First-principles data

| crystal | case | theory | remark | result |
|---|---|---|---|---|
| dissociation of adsorbed CH2NH into adsorbed CH2N and H on the Al/Co-terminated CoAl(110) surface | - | optB88-vdW//rev-vdW-DF2 | not checked against measurements | surface reaction energy ΔE, each adsorbate in its own cell -0.65 eV |
| the reaction cyclo[C(CHC)CHCHCHCHCH]* + O* → cyclo[C(CHC)CHCCHCHCH]* + OH* on Ru(0001) | - | RPBE//rev-vdW-DF2 | not checked against measurements | surface reaction energy ΔE, each adsorbate in its own cell 1.04 eV |
| the reaction SiH2OC(CH3)(CHC(CH3)(O))* → acac* + SiH2* on Ir(211) | acac: acetylacetonate | rev-vdW-DF2 | not checked against measurements; a pose with a barely broken bond is lower | surface reaction energy ΔE, each adsorbate in its own cell -0.15 eV |
| otherwise hydrogen-terminated Si(001) 2x1 surface with rebonded SB-type steps | reaction BH3(g) → BH2* + H* (dissociative adsorption) at two neighbouring rebonded atoms at a step's foot (bare Ge and bare Ge), slab model with a 4.73 nm² lateral cell | r2SCAN+rVV10 | not checked against measurements | energy of the product relative to the separated reactants -1.89 eV |
| reaction SiF* + H* → HF* + Si* on Ru/Si-terminated CsCl-type RuSi(110) | - | r2SCAN+rVV10//rev-vdW-DF2 | not checked against measurements | surface reaction energy ΔE, each adsorbate in its own cell 2.02 eV |
| dissociation of adsorbed TiI2 into adsorbed TiI and an adsorbed I atom on Al-terminated γ-TiAl(110) | - | r2SCAN+rVV10//rev-vdW-DF2 | this method puts whole depositions too far uphill; the energy of spin polarization is rev-vdW-DF2's; the slab's lower magnetic state isn't used | surface reaction energy ΔE, each adsorbate in its own cell 0.74 eV |
| otherwise unpassivated Ge(001)-(2×1) | reaction C(CH3)3* → H* + CH2C(CH3)2(g) (β-hydride elimination; the group's β H atom goes to a surface Ge atom that is two bonds from its site) at the two atoms of one dimer (Ge-C(CH3)3 and Ge-H), slab model with a 2.56 nm² lateral cell | RPBE//r2SCAN+rVV10 | not checked against measurements | reaction energy to the separated products 0.91 eV; ΔE_rxn (adsorbed products, before desorption) 0.86 eV; energy needed to release the adsorbed product into the gas phase 0.05 eV |
| dissociation of Al(CH3CH(CH2)CH3)Cl2* into Al(CH3CH(CH2)CH3)Cl* and Cl* on Al-terminated Al3Ti(110) | - | RPBE//rev-vdW-DF2 | this method puts whole depositions too far uphill | surface reaction energy ΔE, each adsorbate in its own cell 0.06 eV |